Computed values

Compound, Space group, Case, Theory, Remark, Bulk modulus [GPa], measured
AsLi2O6Ta, "R3, No. 146", -, CHGNet 0.3.0+D3(BJ) (machine-learned potential), -, 85, -
YScIn2N4, Pmmm, -, PET-MAD-S 1.6 (machine-learned potential), -, 185, -
AsBrCdZn, "R3m, No. 160", -, PET-MAD-S 1.6+D3(BJ) (machine-learned potential), -, 36, -
Cs2O3SSc2, "R-3m, No. 166", -, LDA, -, 55, -
BaAg2Se2, I4/mmm, -, PBE, -, 48, -
magnesite (CMgO3), "R-3c, No. 167", -, MACE-MPA-0 (machine-learned potential), -, 107, "bulk modulus 113.8 GPa (calcite type, 298 K, adiabatic, Hill average from measured single-crystal stiffnesses, ultrasonic pulse)"
B2NP, "P-6m2, No. 187", -, SevenNet-l3i5+D3(BJ) (machine-learned potential), doubtful: it relaxed to a cell whose proportions differ from the given one's by over 8%, 91, -
HfRu, Pm-3m, on the lattice of HfCo, CHGNet 0.3.0 (machine-learned potential), -, 296, -
MgCdZnO3, P1, P1 order with 69% unlike pairs, SevenNet-l3i5 (machine-learned potential), -, 110, -
Ag9In2Sb, "P2/m, No. 10", -, MACE-MPA-0 (machine-learned potential), -, 71, -
CInMn3, "Pm-3m, No. 221", -, PBEsol, -, 212, -
HfO8Si3, "P2/m, No. 10", -, PET-MAD-S 1.6+D3(BJ) (machine-learned potential), -, 278, -
ZnIn2S2Se2, Cmm2, -, SevenNet-0+D3(BJ) (machine-learned potential), -, 38, -
PtAl, Pm-3m, on the lattice of NiAl, optB88-vdW, -, 413, -
AgMo, "R-3m, No. 166", same cell size and shape as MoCu, MACE-MPA-0 (machine-learned potential), -, 441, -
Ge2Pd3Si2Zr, "Pm, No. 6", -, MACE-MPA-0 (machine-learned potential), -, 104, -